TaRu2Co in Pmm2, #25 by SevenNet-l3i5 (machine-learned potential) -> lowest ω_opt(Γ) (< 0 if imaginary) 54.57 cm⁻¹
PbSnS3 in P4/mbm, #127 by MACE-MPA-0 (machine-learned potential) (remark: without LO-TO splitting) -> highest optical phonon frequency at Γ 285 cm⁻¹
Sn6NO in R-3, on the lattice of V6NO by vdW-DF-cx -> density of states within about 0.2 eV of the Fermi energy 0.451 states/eV per atom
CaMgPH in R-3m, #166, biaxial ε_∥ = -1%, (0001) plane by GGA-PBEsol -> volume 17.9 Å³ per atom